Calculated properties

1. Cr2P4O13 (P21/c): r2SCAN+U calculated least direct gap 3.15 eV